DFT results

NaCl-type thulium phosphide
functional: r2SCAN+SOC
remark: The undoped crystal's own electrons and holes change the coefficient by 10 μV/K or more up to 10²¹ per cm³ at 300 K, up to 10²¹ at 600 K and up to 10²¹ at 900 K, and the second set's often at heavier doping and lower temperature too. Those values, of which some even have their sign reversed, hang on the overlap, and on giving electrons and holes the same relaxation time. r2SCAN can close a real gap. In the DFT code and without spin-orbit coupling, HSE06 gives these bands no gap
σ/τ at zero doping and T = 300 K: 83 ×10¹⁸ per Ω m s
σ/τ at zero doping and T = 600 K: 85 ×10¹⁸ per Ω m s
σ/τ at zero doping and T = 900 K: 88 ×10¹⁸ per Ω m s

BaSr2As4 (space group Fdd2)
functional: r2SCAN+SOC
remark: The undoped crystal's own electrons and holes change the coefficient by 10 μV/K or more up to 10¹⁸ per cm³ at 600 K and up to 10¹⁹ at 900 K, and the second set's often at heavier doping and lower temperature too. Those values, of which some even have their sign reversed, hang on the gap, and on giving electrons and holes the same relaxation time. r2SCAN usually makes a gap too narrow. HSE06 gives these bands a gap of 1.11 eV
σ/τ at zero doping and T = 600 K: 0.0042 ×10¹⁸ per Ω m s
σ/τ at zero doping and T = 900 K: 0.094 ×10¹⁸ per Ω m s

tetragonal barium magnesium germanide (BaMg4Ge3) (space group P4/mmm, #123)
functional: HSE06+SOC
σ/τ at zero doping and T = 300 K: 16 ×10¹⁸ per Ω m s
σ/τ at zero doping and T = 600 K: 21 ×10¹⁸ per Ω m s
σ/τ at zero doping and T = 900 K: 27 ×10¹⁸ per Ω m s

1T-platinum diselenide
functional: HSE06+SOC
σ/τ at zero doping and T = 300 K: 1.8 ×10¹⁸ per Ω m s
σ/τ at zero doping and T = 600 K: 5.1 ×10¹⁸ per Ω m s
σ/τ at zero doping and T = 900 K: 11 ×10¹⁸ per Ω m s

orthorhombic YNbPt2Sn2 intermetallic (space group Pmn21, #31)
functional: HSE06+SOC
σ/τ at zero doping and T = 600 K: 0.00083 ×10¹⁸ per Ω m s
σ/τ at zero doping and T = 900 K: 0.029 ×10¹⁸ per Ω m s

trigonal Sn2Sb2Te5 (space group P-3m1, #164)
functional: HSE06+SOC
intrinsic σ/τ along the a axis at room temperature: 0.038 ×10¹⁸ per Ω m s
intrinsic σ/τ along the a axis at 600 K: 0.76 ×10¹⁸ per Ω m s
intrinsic σ/τ along the a axis at 900 K: 2.9 ×10¹⁸ per Ω m s
ratio of c-axis electrical conductivity to relaxation time at room temperature without doping: 0.010 ×10¹⁸ per Ω m s
ratio of c-axis electrical conductivity to relaxation time at 600 K without doping: 0.27 ×10¹⁸ per Ω m s
ratio of c-axis electrical conductivity to relaxation time at 900 K without doping: 1.2 ×10¹⁸ per Ω m s

tetragonal zirconium silicon selenide (ZrSiSe) (space group P4/nmm, #129)
functional: HSE06+SOC
intrinsic σ/τ along the a axis at room temperature: 91 ×10¹⁸ per Ω m s
intrinsic σ/τ along the a axis at 600 K: 130 ×10¹⁸ per Ω m s
intrinsic σ/τ along the a axis at 900 K: 180 ×10¹⁸ per Ω m s
ratio of c-axis electrical conductivity to relaxation time at room temperature without doping: 29 ×10¹⁸ per Ω m s
ratio of c-axis electrical conductivity to relaxation time at 600 K without doping: 33 ×10¹⁸ per Ω m s
ratio of c-axis electrical conductivity to relaxation time at 900 K without doping: 38 ×10¹⁸ per Ω m s

triclinic Ga2ZnTe3S (space group P1, #1)
functional: HSE06+SOC
undoped electrical conductivity over relaxation time along the best-conducting direction at 900 K: 0.00017 ×10¹⁸ per Ω m s
second-largest principal value of intrinsic σ/τ at 900 K: 0.00014 ×10¹⁸ per Ω m s
intrinsic conductivity per relaxation time σ/τ at 900 K along the least conductive axis: 5.8e-05 ×10¹⁸ per Ω m s

Na2ZnGe (space group Cmcm)
functional: HSE06+SOC
ratio of c-axis electrical conductivity to relaxation time at room temperature without doping: 6.1 ×10¹⁸ per Ω m s
ratio of c-axis electrical conductivity to relaxation time at 600 K without doping: 11 ×10¹⁸ per Ω m s
ratio of c-axis electrical conductivity to relaxation time at 900 K without doping: 17 ×10¹⁸ per Ω m s

rhombohedral RhBa2TeO6 (space group R-3m, #166)
functional: HSE06+SOC
intrinsic σ/τ along the a axis at 900 K: 0.0019 ×10¹⁸ per Ω m s
ratio of c-axis electrical conductivity to relaxation time at 900 K without doping: 0.00032 ×10¹⁸ per Ω m s

Ruddlesden-Popper ZrBa2S4
functional: r2SCAN+SOC
remark: The undoped crystal's own electrons and holes change the coefficient by 10 μV/K or more up to 10¹⁹ per cm³ at 900 K, and the second set's often at heavier doping and lower temperature too. Those values, of which some even have their sign reversed, hang on the gap, and on giving electrons and holes the same relaxation time. r2SCAN usually makes a gap too narrow. HSE06 gives these bands a gap of 1.35 eV
intrinsic σ/τ along the a axis at 600 K: 0.0031 ×10¹⁸ per Ω m s
intrinsic σ/τ along the a axis at 900 K: 0.10 ×10¹⁸ per Ω m s
ratio of c-axis electrical conductivity to relaxation time at 600 K without doping: 0.00074 ×10¹⁸ per Ω m s
ratio of c-axis electrical conductivity to relaxation time at 900 K without doping: 0.018 ×10¹⁸ per Ω m s

tetragonal barium magnesium germanide (BaMg2Ge2) (space group I4/mmm, #139)
functional: r2SCAN+SOC
remark: The undoped crystal's own electrons and holes change the coefficient by 10 μV/K or more up to 10²⁰ per cm³ at 300 K, up to 10²¹ at 600 K and up to 10²¹ at 900 K, and the second set's often at heavier doping and lower temperature too. Those values, of which some even have their sign reversed, hang on the overlap, and on giving electrons and holes the same relaxation time. r2SCAN can close a real gap. HSE06 gives these bands no gap
intrinsic σ/τ along the a axis at room temperature: 75 ×10¹⁸ per Ω m s
intrinsic σ/τ along the a axis at 600 K: 80 ×10¹⁸ per Ω m s
intrinsic σ/τ along the a axis at 900 K: 87 ×10¹⁸ per Ω m s
ratio of c-axis electrical conductivity to relaxation time at room temperature without doping: 78 ×10¹⁸ per Ω m s
ratio of c-axis electrical conductivity to relaxation time at 600 K without doping: 89 ×10¹⁸ per Ω m s
ratio of c-axis electrical conductivity to relaxation time at 900 K without doping: 110 ×10¹⁸ per Ω m s